{"compound": "Al(CH3)2Cl adsorbed on Al/Ni-terminated NiAl(110) precovered with 2.4 acac per nm²", "system": "1.64 nm² cell, acac: acetylacetonate", "method": "r2SCAN+rVV10//rev-vdW-DF2", "remark": "the same calculation in rev-vdW-DF2 missed its lab check on clean surfaces; the clean surface's cell may differ in width", "ΔE_ads relative to the clean surface (positive = weaker adsorption) [eV]": 0.04}
{"compound": "Si–O bond cleavage in Si(OH)₃-OSiH₃ (a cluster model of SiO₂) by H₃PO₄ together with H₃O⁺ in aqueous solution", "system": "1 M pre-complexed etchant, +3 explicit H2O, associative route", "method": "ωB97M-V/SMD//B3LYP-D4", "remark": "this method missed its lab check", "Gibbs energy change ΔG for forming the prereaction complex from the separated reactants at 25 °C [kJ/mol]": 20.5, "ΔG‡(TS1) relative to separated reactants (Si–O formation + 2 H transfers, 25 °C) [kJ/mol]": 68.4, "ΔG for forming the first intermediate, an adduct, from the separate reactants at 25 °C [kJ/mol]": 55.1, "ΔG of TS2 vs. separated reactants (H transfer, 25 °C) [kJ/mol]": 75.4, "ΔG of the second intermediate vs. separated reactants (adduct, 25 °C) [kJ/mol]": 68.0, "ΔG‡ for Si-O cleavage with H transfer via TS3 measured from the separated reactants at 25 °C [kJ/mol]": 71.4}
{"compound": "diffusion of the pair of substitutional Al and a vacancy on Co sites along the Σ11 (113)[1-10] symmetric tilt grain boundary in fluorite CoSi2", "method": "r2SCAN", "remark": "not checked against measurements; the defect's lowest form includes an antisite, and might come apart", "segregation energy relative to the same defect in bulk CoSi₂ (negative = favourable) [eV]": -2.02}
{"compound": "Hf(NH₂)Br₃* fragmentation step giving HfBr₃* + NH₂* on a HfN(100) slab with an Hf/N mixed termination", "method": "harmonic transition-state theory on rev-vdW-DF2", "remark": "this method missed its lab check on barriers", "log10 of the forward rate constant in s⁻¹ at 200 °C": -2.9, "log10 of the forward rate constant in s⁻¹ at 300 °C": -0.1, "log10 of the forward rate constant in s⁻¹ at 400 °C": 1.8, "300 °C reverse rate constant per site at unit coverages, log10(k/s⁻¹)": 11.7}
{"compound": "pristine (100) facet of Cu", "system": "ordered monolayer of the carboxylic acid C12H22O2 (R-COOH → RCOO* + ½ H2, R = undec-10-enyl), surface density 4.51 molecules per nm², 2 in each cell", "method": "r2SCAN+rVV10 on rev-vdW-DF2 geometries", "remark": "not checked against measurements", "monolayer formation energy per molecule from the uncoated substrate and the vapor (negative values favorable) [eV]": -2.01, "work function Φ of the uncoated substrate [eV]": 4.65}
{"compound": "freestanding (001)-oriented film of TiO₂ in the α-PbO₂ structure (Pbcn, 2 cation layers thick)", "system": "indexed with a = 4.5 Å, b = 5.5 Å, c = 4.9 Å, no adsorbates", "method": "HSE06 on r2SCAN+rVV10 geometries", "remark": "not checked against measurements; the film left that phase as it relaxed, and what it became depends on the search", "surface excess energy per unit area relative to the parent crystal, averaged over both sides [J m-2]": 0.788}
{"compound": "bare Mo(110)", "system": "band of the antisymmetric deformation of CH3 bonded to In and Mo (the higher in wavenumber of 2 such; one mode per cell) at the reacting site after the step InMe3 → InMe2* + Me*, 1.1 nm² cell", "method": "r2SCAN+rVV10", "remark": "such values missed their lab check in r2SCAN+rVV10; the product may have lower forms", "harmonic vibrational frequency [cm^-1]": 1416, "ν̃_harm with H replaced by ²H [cm^-1]": 1031}
{"compound": "GaN, layered hexagonal, buckling suppressed by constraint, cation-site dopants Be (25%) and Ge (25%)", "system": "zero external stress, random alloy modelled by one Ga₂₄Be₁₂Ge₁₂N₄₈ SQS", "method": "r2SCAN+rVV10", "crystal volume per cation-sublattice site [Å³]": 20.78, "axial ratio": 1.525}
{"compound": "the gas-phase oxidative addition Ru(C6H6) + PH3 → RuH(C6H6)(PH2)", "method": "ωB97X-V", "Hirshfeld charge of Ru in the first reactant [e]": 0.20}
{"compound": "HZO", "space_group": "Pc, no. 7", "system": "vacancy-Ta pair (V(Hf)–Ta(Hf)), polar orthorhombic phase, Hf and Zr in alternate (001) planes, charge -3, atom: O with 1 Ta at 1.97 Å and 2 Zr at 2.10 to 2.23 Å, 2.0 Å from the defect", "method": "r2SCAN", "ground-state q_Bader(O) [e]": -1.25, "shift in the QTAIM atomic charge of O from its value in the defect-free crystal [e]": 0.09}
{"compound": "beta-silicon carbide", "system": "W-for-Si substitution (W(Si)), +1 charge state with 1 unpaired e⁻", "method": "r2SCAN", "remark": "the force constants are rough", "radial force constant k_r between W and each of its 4 nearest C neighbours [eV/Å²]": 16.1}
{"compound": "gas-phase protonolysis TS for MoHCl₄ + H₂ → MoH₂Cl₃ + HCl", "system": "doublet pathway", "method": "ωB97X-D3(BJ)", "Mo-Cl distance (breaking bond) [angstrom]": 2.52, "MBO(Mo–Cl) for the breaking bond": 0.66, "hydrogen–hydrogen separation in the breaking bond [angstrom]": 0.98, "breaking H···H Mayer bond order": 0.36, "Mo-H distance (forming bond) [angstrom]": 1.78, "Mo–H Mayer bond order (forming bond)": 0.54}
{"compound": "neutral Y–O bond hydrolysis in Y(OH)₂(H₂O)–OY(OH)₂(H₂O) (Y₂O₃ cluster model) in water", "system": "hydrolysis in pure water, 3 additional explicit water molecules", "method": "ωB97M-V/SMD//B3LYP-D4", "remark": "this method missed its lab check; the change with temperature is unreliable; the metal has fewer neighbors than in many solids, so may react far more easily than its film; the metal may hold too few waters; ωB97M-V's barriers on metals are below measured ones; forms with a further bridge, which can be much lower, were left out", "overall free-energy barrier ΔG‡ (80 °C, largest climb from the reactants or any earlier minimum) [kJ/mol]": 38.6, "common logarithm of the transition-state theory (TST) rate per bond per second in pure water at 80 °C": 7.2, "overall free-energy barrier ΔG‡ (160 °C, largest climb from the reactants or any earlier minimum) [kJ/mol]": 41.4, "common logarithm of the transition-state theory (TST) rate per bond per second in pure water at 160 °C": 8.0}
{"compound": "trigonal Pd₂Al₃", "space_group": "P3̄m1, no. 164", "system": "freestanding [101̄0]-oriented nanowire, 0.44 nm in diameter,, Al₄Pd₃ per period, 7 atoms in total", "method": "r2SCAN", "remark": "this method missed its lab check on elements' work functions; partly reconstructed from the ideal cut; magnetic here, unlike the bulk, perhaps spuriously", "work function [eV]": 3.79}
{"compound": "•Si≡O3 center with S added close to the SiO₂/4H-SiC{0001} interface", "system": "4.6 Å into the amorphous SiO₂ from interface 1, the Si face (0001) of 4H-SiC against SiO₂", "method": "r2SCAN", "remark": "one site in one model; the site was built around H, so may be tight; a lower structure may be missing; not checked against measurements", "detachment energy of sulfur as a free atom, with the charge state staying at 0 [eV]": 3.82, "detachment energy of sulfur as a free atom, with the charge state staying at -1 [eV]": 5.12, "S binding energy E_b (vs. free atom, positive = bound, E_F at the 4H-SiC VBM) [eV]": 2.33, "binding energy relative to an isolated S atom with the Fermi level at midgap of 4H-SiC (positive = bound) [eV]": 3.63, "E_bind(S) (isolated-atom reference, exothermic positive, E_F = E_CBM of 4H-SiC) [eV]": 5.01}
{"compound": "bare β-Ga₂O₃ (010) surface", "system": "surface Ga atom (bonded to 5 O; 1.7 Å below the adsorbate-free surface's top heavy atom) beside reacted SiF4 (split into F3Si (on Ga and O) and F (on Ga)), θ = 0.73 nm⁻²", "method": "PBEsol ΔSCF on r2SCAN+rVV10 geometries", "remark": "its lab check passed, but had no case like this; the surface is metastable, as it has a lower form; other products may be lower", "binding energy offset of the gallium 2p3/2 photoemission peak from the substrate's own peak [eV]": 0.72}
{"compound": "reaction SiF₃-OZr(OH)₃ + HF₂⁻ (aqueous Si–O cleavage, Zr silicate cluster model)", "system": "extra explicit waters: 3, etchant: 1 M, mechanism: associative", "method": "r2SCAN-D4/SMD//B3LYP-D4", "remark": "this method missed its lab check; includes the metal's uptake of water; the metal may hold too few waters; forms with a further bridge, which can be much lower, were left out", "Gibbs free energy of the third intermediate (adduct) relative to the separated reactants at 25 °C [kJ/mol]": -87.2, "free energy of the Si–O bond-breaking transition state TS4 relative to the isolated reactants at 25 °C [kJ/mol]": -34.0, "relative free energy of the product complex (PC) at 25 °C, with the sum of the isolated reactants set to zero [kJ/mol]": -48.3}
{"compound": "wurtzite gallium(III) nitride", "space_group": "P6₃mc, no. 186", "system": "Mn-Be pair (Mn(Ga)–Be(Ga)), charge +1, spin 1, about Cs symmetry, nucleus: Ga with 4 N at 1.92 to 2.02 Å, 3.16 Å from the atom with the most spin, mean of 2 alike", "method": "DD-PBE0 on HSE06 geometries", "remark": "the isotropic part lacks core polarization", "isotropic hyperfine parameter a(⁶⁹Ga) [MHz]": 33.6, "⁶⁹Ga anisotropic hyperfine parameter b (A∥ = a + 2b) [MHz]": 2.16}
{"compound": "amorphous GeSe2", "system": "reaction Ge-Se + H2O → Ge-OH + H-Se of one molecule with one Ge-Se bond, at one 2.4 Å bond picked for a low product, with the attacked Ge bonded to 4 Se, and the leaving Se to 1 Se and 1 Ge at an angle of 108° to the bond", "method": "r2SCAN+rVV10", "remark": "a learned potential made the glass; a higher saddle may lie on the way", "ZPE correction to the barrier measured from the separated reactants (free gas and empty glass) [eV]": 0.04}
{"compound": "amorphous Ga-Zn oxide (Ga:Zn = 1:1)", "system": "Zn atom (neighbours O at 1.89, 2.02, 2.06 and 2.15 Å; nearest metal Ga at 2.80 Å; 2.44 Å from the defect) at interstitial H (charge +1; as a hydroxyl; nearest metals Zn at 2.4 Å, Zn at 2.5 Å, Zn at 2.5 Å, Ga at 3.0 Å and Zn at 3.0 Å)", "method": "HSE06 ΔSCF on r2SCAN geometries", "remark": "not checked against measurements; a learned potential made the glass; without the cell's charged background, about 0.2 eV higher per unit of positive charge", "Zn 2p core-level binding energy shift relative to the Zn average in the defect-free film [eV]": 0.58}
{"compound": "non-crystalline Ga-Zn oxide of metal composition Ga:Zn = 1:2", "system": "Ga atom (bonded to 4 O at 1.85 to 1.89 Å), defect-free, melt-quenched sample 7", "method": "LAK on r2SCAN geometries", "remark": "such values missed their lab check; a learned potential made the glass; the sign means little, as η is near 1", "gallium-71 quadrupolar coupling C_Q [MHz]": -10.5}
{"compound": "cubic Ga₇AlAs₈", "space_group": "F4̄3m, no. 216", "system": "Si-for-Ga substitution (Si(Ga)), ordered alloy, Wyckoff position 4a, coordinated by 4 As at an average distance of 2.46 Å", "method": "r2SCAN with HSE06 band edges", "remark": "this method missed its lab check", "highest thermodynamically stable charge state [e]": 1, "q_min (lowest stable charge state) [e]": 0.00}
{"compound": "ZrS₂-supported SnSSe layer (Se-Sn-S bottom to top) under the AbC AcB → AbC BaC sliding transition", "system": "stacking listed bottom to top, anions in uppercase, layers strained to a common in-plane lattice constant", "method": "LDA", "remark": "not checked against measurements", "lattice const. [angstrom]": 3.650, "change in the electrostatic potential step (top vacuum minus bottom vacuum) [mV]": -87.4, "switchable vertical polarization in 2D (half the absolute difference in areal dipole density between the two states) [pC/m]": 0.387, "activation energy for interlayer sliding from AbC AcB stacking [meV per unit cell]": 27.60, "area-normalized sliding barrier from AbC AcB stacking [meV/Å²]": 2.392, "activation energy for interlayer sliding from AbC BaC stacking [meV per unit cell]": 2.91}
{"compound": "β-Si3N4(0001) with 6.0 NH2 and 6.0 NH per nm²", "system": "band of the N-H stretch of hydrogen-bonded NH2 bonded to Hf and Si (the higher in wavenumber of 2 such; one mode per cell) at the reacting site before the step N-H* + N-Hf(NH2)3* → (N)2Hf(NH2)2* + NH3 (earlier: HfCl4 binds at N-H and loses Cl as HCl, then NH3 replaces the grafted group's Cl with NH2, releasing HCl (three times)), 1.5 nm² cell", "method": "r2SCAN+rVV10", "remark": "such values missed their lab check in r2SCAN+rVV10; rough for a hydrogen-bonded group", "anharmonic frequency (Morse estimate) [cm^-1]": 3198}
{"compound": "α-cristobalite SiO2(101) with 4.9 NH2 per nm²", "system": "reaction N-H* + MgCp2 → N-Mg(C5H5)* + CpH (first ligand exchange), 1.63 nm² cell", "method": "r2SCAN+rVV10", "remark": "not checked against measurements; a ligand has slipped in that state; the surface is metastable, as it has a lower form", "ΔE_ads of the pre-reaction complex (negative when bound) [eV]": -0.98}
{"compound": "a shorted capacitor of wurtzite AlN (0001) on Pt(111) and under Ti-ended TiN(111)", "system": "8 cation planes thick, fcc Pt and rock-salt TiN strained to fit the film, abrupt single-domain model, polarized toward the top interface", "method": "r2SCAN+rVV10", "remark": "not checked against measurements; an electrode reconstructed", "zero-field surface-normal polarization of the local structure at mid-thickness (layered hexagonal P6₃/mmc phase taken as P = 0) [μC/cm2]": 132.5, "D at the film center [μC/cm2]": 130.4, "out-of-plane strain ε_zz in the middle of the film (vs. bulk at the same in-plane lattice constants) [%]": -0.3}
{"compound": "gaseous TaO(OtBu)2", "system": "name: bis(tert-butoxo)oxotantalum", "method": "ωB97M-V//ωB97X-D3(BJ)", "remark": "not checked against measurements", "adiabatic electron affinity (EA_a) [eV]": 1.04}
{"compound": "GaP (F-43m) with Se on 3.12% of the P sites (7.7×10²⁰ cm⁻³)", "system": "periodic array of neutral dopants, at the undoped r2SCAN lattice, site symmetry -43m", "method": "r2SCAN", "remark": "not checked against measurements", "interatomic distance from Se averaged over its first nearest neighbors (1NN) [angstrom]": 2.525, "magnitude of the Se off-centring from the lattice site [angstrom]": 0.00, "mean nearest-neighbour distance at the substitution site in the pristine host [angstrom]": 2.361}
{"compound": "layer of SiO₂ on top of Si₃N₄", "system": "Si atom (bonded to 3 O at 1.62 to 1.68 Å and 1 Si at 2.48 Å; 1.3 Å from the defect's centre; 3.9 Å into the amorphous SiO2 from the interface) at an O vacancy (charge 0; 5.1 Å into the amorphous SiO2 from the interface) in a stack", "method": "r2SCAN ΔSCF on HSE06 geometries", "remark": "atoms' shifts narrowly missed their lab check; one small model of the interface; the frozen core made Si's shifts 12% too large in test molecules", "Si 2p binding energy shift with respect to the same atom without the defect [eV]": -0.64}
{"compound": "reconstructed C54 TiSi₂(001) slab with 3.8 O per nm² adsorbed", "system": "reaction O(g) → O(surface), A = 1.57 nm² per surface cell", "method": "r2SCAN+rVV10", "remark": "not checked against measurements; a rebuilt layer, which a real surface needn't reach", "average reaction energy from zero to this coverage [eV]": -7.08}
{"compound": "one N atom replacing one O atom in amorphous In-Ga-Zn oxide (In:Ga:Zn atomic ratio 2:3:1)", "system": "E_F = E_C, with ½N₂ and ½O₂ as reference states", "method": "DD-PBE0", "remark": "a learned potential made the glass; not checked against measurements, and a related check on crystals missed", "standard deviation of the site-dependent formation energy for the charge state q = +1 [eV]": 0.54}
{"compound": "Al₂SiO₅ in the amorphous state", "system": "reaction Si-O + H2 → Si-H + H-O of one molecule with one Si-O bond, at the top of the reaction barrier for one typical 1.61 Å bond, first shell of attacked Si: 4 O, of departing O: 2 Si, starting angle at O 144°", "method": "r2SCAN+rVV10", "remark": "a learned potential made the glass; other bonds change too", "imaginary frequency ν‡ with the rest of the glass network frozen [cm^-1]": 1054, "Si–O distance for the scissile bond (attacked to departing atom) [angstrom]": 1.80, "distance between the attacked Si and the attacking H of the molecule [angstrom]": 1.62, "distance of the transferred hydrogen from the incoming molecule's attacking hydrogen [angstrom]": 1.11, "distance between the leaving O and the transferred H [angstrom]": 1.14}